Pb₃Zr₂TiO₉ in Amm2, No. 38, -4.5% biaxial strain in (100), no Poisson relaxation; r2SCAN+rVV10 (remark: doubtful); hole mass (harmonic mean over directions) 0.562 m_e
W2Mo2Se7Te in P3m1; GFN1-xTB (tight binding); hole mass (harmonic mean over directions) 0.760 m_e; shear modulus (Hill average) 36.76 GPa; Young's modulus (Hill average) 89.76 GPa; elastic constant C11 159.9 GPa; elastic constant C12 17.04 GPa
Tl₂TeCl₆ in Fm3̄m, No. 225, -1% strain applied along the [001] axis; PBEsol; hole mass (harmonic mean over directions) 3.674 m_e
Ba3HfTi2O9 in P4/mmm, at 9 GPa; LDA (remark: doubtful); hole mass (harmonic mean over directions) 1.128 m_e
ordered LiGa₀.₅Al₀.₅O₂ in C2/m, No. 12, +3% biaxial strain in (010), no Poisson relaxation; PBEsol; hole mass (harmonic mean over directions) 1.148 m_e; energy relative to the unstrained cell 14.01 meV/atom; mean in-plane stress, positive in tension 8.768 GPa
ZrHfO4 in I-4m2, +3% biaxial strain in the (001) plane, other dimensions held; r²SCAN (remark: doubtful); hole mass (harmonic mean over directions) 1.984 m_e
BiAlSe3 in R3c; PBE+D3(BJ); hole mass (harmonic mean over directions) 0.437 m_e
ordered W₀.₅Mo₀.₅Te₂ in P6̄m2, No. 187; SCAN; hole mass (harmonic mean over directions) 0.506 m_e
21R-SiC in R3m, +0.8% biaxial strain in the (10-10) plane; PBEsol; hole mass (harmonic mean over directions) 0.658 m_e; energy relative to the unstrained cell 2.194 meV/atom; mean in-plane stress, positive in tension 4.263 GPa; vs lab value: unstrained SiC (4H, P63mc): hole mass 1 m_e (300 K)
Ge₃Hf₃N₈ in Pm, No. 6; LDA (remark: doubtful); hole mass (harmonic mean over directions) 2.465 m_e
ZrWO5 in I4mm; r²SCAN (remark: doubtful); hole mass (harmonic mean over directions) 1.586 m_e
SnGeSiN₄ in Pm, No. 6, +0.5% strain applied along the [100] axis; PBEsol (remark: doubtful); hole mass (harmonic mean over directions) 2.835 m_e